Calculated properties

* Ge_2O≡Ge• dangling bond with added OH, near the Al₂O₃/Ge(001) interface, 0.2 Å into the Ge from interface 2, the lower (001) face of Ge against Al2O3: DFT-HSE06 (remark: one site in one model; shallow levels aren't counted; a lower structure may be missing; the passivant also bonds to other atoms) stable defect charge state q from VBM to CBM of Ge 0.00 e
* missing O atom near the interface of a GeO₂ film on Ge(001), 4.8 Å into the amorphous GeO2 from interface 1, at a site bonded to 2 Ge: DFT-r2SCAN (remark: one site in one model; shallow levels aren't counted) stable defect charge state q from VBM to CBM of Ge 0.00 e